DFT results

Formula  Symmetry  Case  Theory  Remark  eQV_zz/h for the potassium-39 nucleus [MHz]  Voronoi spin population of the atom [electrons]
wurtzite AlN  P63mc  K on Al's site, charge +1, spin 3/2, about C3v symmetry, nucleus: K with 5 N at 2.33 to 2.92 Å, part of the defect, 2.33 Å from the atom with the most spin  r2SCAN on HSE06 geometries  a state with opposed spins is lower; the ground state is unsure  -5.24  0.131
α-quartz silicon(IV) oxide  -  complex of Ga at the Si position and K in an interstitial position, charge +1, spin 1/2, about C1 symmetry, nucleus: K with 8 O at 2.42 to 3.07 Å, part of the defect, 3.27 Å from the atom with the most spin  DD-PBE0 on HSE06 geometries  HSE06, which gave the structure, may spread the hole too far  -5.55  -0.001